r²SCAN+rVV10 predicts that a polar Pca2_1 Hf0.5Zr0.5O2(001) slab between the (110) faces of two molybdenum electrodes shorted together (8 cation planes thick, ordered alloy, bcc Mo strained to fit the film, abrupt single-domain model, polarization counted from cubic fluorite, with 1/2 O added and 1/2 H added for each outermost cation at its top interface, polarized toward the top interface) (remark: not checked against measurements) has an out-of-plane polarization in the film's middle as a share of the bulk's of 98 %. PBEsol ΔSCF on r²SCAN+rVV10 geometries predicts that a surface Mo atom (bonded to H, O and 10 Mo; 1.1 Å below the adsorbate-free surface's top heavy atom) beside reacted HCl (split into Cl (on Mo) and H (on Mo)) on Mo(110), with half a layer of O in threefold hollows (2×1) (coverage 0.89 per nm²) (remark: other products may be lower) has a core-level Mo 3d5/2 binding energy (from the Fermi level, calibrated to one measured line) of 228.07 eV and a core-level Mo 3d5/2 binding-energy shift (relative to the substrate's own line) of 0.17 eV. r²SCAN+rVV10 predicts that the reaction Hf(C2H5)3* + F* + C2H6(g) → Hf(C2H5)4* + HF(g) at a top Hf atom (originally bonded to 5 F and 1 O) on amorphous HfO2 with 6.7 F per nm² (1.19 nm² cell) (remark: not checked against measurements; a state may be metastable; one patch of a glass that a learned potential made; the surface is metastable, as it has a lower form) has a reaction energy of the ligand's uptake of 3.44 eV. ωB97X-D3(BJ) predicts that gaseous Si(OMe)⁻ (triplet, anion of: methoxosilicon) has a zero-point energy of 1.113 eV, a lowest harmonic wavenumber of 102 cm-1 and a highest harmonic wavenumber of 3026 cm-1. LAK on r²SCAN geometries predicts that a Zn atom (bonded to 4 O at 1.96 to 2.05 Å) in amorphous InGaZnO4 quenched at 3 K/ps (sample 4, generated by quenching, no defect introduced) (remark: such values missed their lab check; a learned potential made the glass) has a quadrupole coupling C_Q of ⁶⁷Zn of -22.6 MHz. PBEsol ΔSCF on r²SCAN+rVV10 geometries predicts that a surface Al atom (bonded to 6 Ru and 4 Al, and to Ru of the adsorbate; level with the adsorbate-free surface's top heavy atom; one of 2 alike) beside intact adsorbed (2,4-dimethylpentadienyl)(ethylcyclopentadienyl)ruthenium on pristine RuAl (110) facet (coverage = 1.00/nm2) (remark: its lab check passed, but had no case like this; partly dissociated, with a bond stretched by over 18%) has a core-level Al 2p3/2 binding-energy shift (relative to the substrate's own line) of 0.11 eV. r2SCAN gives LiNbO3 (space group R3c) (LiNbO3-type structure, in shear on (0001) along [-1100], other stresses relaxed) a stiffness of the softest long-wavelength acoustic wave (at 17.5% shear strain) of 5.7 GPa. HSE06+D3(BJ)//r²SCAN+rVV10 gives a single Co adatom on 4H-SiC(0001), with one H on each top Si atom (not restricted to non-reactive adsorption) (remark: the same calculation in r2SCAN+rVV10 missed its lab check; it reacts with the surface, and a lower structure may well be missing) a binding energy against the free atom (positive if bound) of 1.58 eV.